Task: estimate the PBEsol result for Mg₃TaNb₂Pt₆ (Cmmm).
Answer: calculated band gap 0.00 eV

Task: estimate the LDA result for Ag₂AuSn₂ (P3m1) (pressurized to 3 GPa) (remark: doubtful: the cells may differ in a second way, such as a distortion that only some of them made, so their differences needn't come from the stated change).
Answer: density of states within about 0.2 eV of the Fermi level 0.366 states/eV per atom

Q: What does MACE-MPA-0 (machine-learned potential) give for TiVZn₄ (F-43m) (remark: not the ground state)?
A: The shear modulus (Hill average) is 68.32 GPa, the Young's modulus (Hill average) is 173.4 GPa, the elastic constant C11 is 223.0 GPa, the elastic constant C12 is 75.95 GPa, the elastic constant C44 is 65.06 GPa and the Poisson's ratio (Hill average) is 0.269.

Task: estimate the LDA result for CoPt₃Si₈ (Pm-3m).
Answer: formation energy -0.54 eV/atom

Task: estimate the r2SCAN+D3(BJ) result for hexagonal Sb2Te (P-3m1) (+1.6% uniaxial strain along [1-100]).
Answer: mean transverse strain -0.647 %

Task: estimate the HSE06 result for Al₄N₂PAs (R3m).
Answer: density of states within about 0.2 eV of the Fermi level 0.061 states/eV per atom

Task: estimate the WC result for LiSr₂NS (P4/mmm).
Answer: volume 20.2 Å³/atom

Q: What does PBEsol give for Ca2CoZnO2Se2 (P3m1) (remark: not the ground state)?
A: The formation energy is -1.64 eV/atom.

Task: estimate the HSE06 result for cubic HgF₂ (remark: doubtful: two programs disagree under PBEsol).
Answer: calculated band gap 2.87 eV

Task: estimate the HSE06 result for Mg₂Zr₂Hg (I4/mmm).
Answer: volume 21.8 Å³/atom

Task: estimate the PBEsol result for Ca₂ZnH₃O₃F₃ (Cm).
Answer: volume 12.3 Å³/atom

Q: What does HSE06 give for Ba₂SrO₃ (Immm)?
A: The volume is 19.8 Å³/atom.